DFT results

Sr<sub>4</sub>PtO<sub>6</sub> (R-3c, No. 167) | DFT (r2SCAN) | orientation-averaged linear CTE (1000 K): 13.4 10⁻⁶/K | orientation-averaged linear CTE (1300 K): 13.5 10⁻⁶/K
La<sub>7</sub>Ni<sub>16</sub> (I-42m, No. 121) | DFT (r2SCAN) | electron–phonon mass-enhancement parameter λ: 0.42 | share of the total EPC constant due to the three lowest-frequency phonon branches: 18 % | superconducting critical temperature T<sub>c</sub>: 0.26 K | T<sub>c</sub> (anisotropic): 0.34 K | T<sub>c</sub>^McMillan: 0.32 K | Allen–Dynes T<sub>c</sub>: 0.33 K
CrTiO<sub>3</sub> (P1, No. 1) | r2SCAN+U | average on-site harmonic force constant for chromium: 339 N/m | average on-site harmonic force constant for titanium: 276 N/m | average on-site harmonic force constant for oxygen: 216 N/m
SrCuP2O7 (P21/c), at 300 K | DFT (r2SCAN) | frequency ω at which the normalized cumulative κ<sub>L</sub> reaches 50%: 53 cm^-1 | frequency ω at which the normalized cumulative κ<sub>L</sub> reaches 90%: 160 cm^-1